DFT results

Compound, Space group, System, Method, Remark, Result, expt.
LiLa2FeO6, No. 148, +1.2% isotropic strain within the (0001) plane, PBEsol, -, directionally averaged hole effective mass (harmonic mean) 1.127 m0; largest on-site spin moment 2.289 μB; E(ε) − E(0) 1.912 meV/atom; half-trace of the in-plane stress tensor (compression negative) 2.588 GPa, -
GaAlSb2, Cm, -, PET-MAD-S 1.6 (machine-learned potential), -, enthalpy of formation -0.24 eV atom⁻¹, -
anti-CdI2-type Ti2O, -, -3% isotropic strain within the (0001) plane, PBE, -, DOS within ~0.2 eV of EF 0.380 states/eV per atom; E(ε) − E(0) 25.30 meV/atom; half-trace of the in-plane stress tensor (compression negative) -11.35 GPa, -
CdSnO3, No. 155, +3% isotropic strain within the (11-20) plane, PBE, -, half-trace of the in-plane stress tensor (compression negative) 4.824 GPa, -
Ba2AuInCl8, No. 99, pressure: 2 GPa, PBE+D3(BJ), -, unit-cell edge length a 4.966 angstrom; unit-cell parameter c 12.51 angstrom; density 4.684 g/cm³; avg. NN distance rNN 2.713 angstrom; smallest first-neighbour distance of barium 3.034 angstrom; maximum distance from Ba to its first-shell neighbors 3.711 angstrom, -
SnPb3Ge4, No. 215, -, PBE, -, DOS within ~0.2 eV of EF 0.134 states/eV per atom, -
NaGa4, No. 139, -, PBE+D3(BJ), -, DOS within ~0.2 eV of EF 0.212 states/eV per atom, -
Pb2BiTaO6, R-3, -1% uniaxial strain along [11-20], PBE, -, mean atomic volume 15.5 Å³ per atom, -
Ge2CO6, No. 21, pressure: 7.5 GPa, r²SCAN, -, electron effective mass 0.49 m0, -
VMoN2, P-3m1, -1.2% biaxial strain in the (0001) plane, PBEsol, -, unit-cell edge length a 2.749 angstrom; unit-cell parameter c 5.474 angstrom; density 8.107 g/cm³; avg. NN distance rNN 2.070 angstrom; smallest first-neighbour distance of nitrogen 2.044 angstrom; maximum distance from N to its first-shell neighbors 2.149 angstrom, -
PtAgCu2, No. 123, -, MS2, doubtful, ⟨vF⟩ 8.236 10⁵ m/s, -
14H-SiC, P3m1, -3% biaxial strain in the (10-10) plane, PBEsol, -, directionally averaged hole effective mass (harmonic mean) 0.709 m0; half-trace of the in-plane stress tensor (compression negative) -17.96 GPa, "unstrained SiC (6H, P63mc): hole mass 1 m_e (single overall value)"
InGaSb2, No. 156, -, LDA, -, enthalpy of formation -0.10 eV atom⁻¹, -
BiSbTe3, -, atomically thin sheet, LDA, -, ionization potential 5.32 eV, -
Ga4PAs3, No. 156, -, GFN1-xTB (tight binding), -, mean atomic volume 23.6 Å³ per atom, -
Pt3Ag, No. 65, -1% axial strain in the [001] direction, PET-OMat-S (machine-learned potential), -, E(ε) − E(0) 1.181 meV/atom; uniaxial stress (tension positive) -2.465 GPa, -
Au2FI, No. 38, -, PBE+D3(BJ), -, density 10.54 g/cm³; avg. NN distance rNN 2.489 angstrom; unit-cell edge length a 3.644 angstrom; unit-cell parameter b 5.970 angstrom; unit-cell parameter c 7.818 angstrom; average distance from the F site to its 2 nearest neighbors 2.308 angstrom, -
AlSb, -, "(001) plane strained biaxially by +3%, remaining dimensions unchanged", LDA, doubtful, average ε∞ 12.73, "unstrained AlSb (cubic, F-43m): electronic permittivity 10"
spinel MgGa2O4, -, -1% isotropic strain within the (001) plane, GFN1-xTB (tight binding), -, E(ε) − E(0) 0.633 meV/atom; half-trace of the in-plane stress tensor (compression negative) -0.932 GPa, -
InGa2As3, Imm2, +3% uniaxial strain along [001], GFN1-xTB (tight binding), -, E(ε) − E(0) 3.535 meV/atom; uniaxial stress (tension positive) 1.591 GPa, -
WMoO6, No. 25, +2.4% isotropic strain within the (001) plane, PBE, -, maximum distance from W to its first-shell neighbors 1.949 angstrom; εzz (z normal to the (001) plane) -2.130 %, -
Ba2SrTi3O9, No. 6, -, LDA, doubtful, directionally averaged hole effective mass (harmonic mean) 1.264 m0, -
hexagonal TaB2, -, "(0001) plane strained biaxially by +1.5%, remaining dimensions unchanged", LDA, -, lowest zone-center optical phonon frequency (negative if imaginary) 393.9 cm-1, -
Nb3Mo3Al2, Pmm2, -, rSCAN, doubtful: it includes the strain energy of another functional's geometry, enthalpy of formation -0.23 eV atom⁻¹, -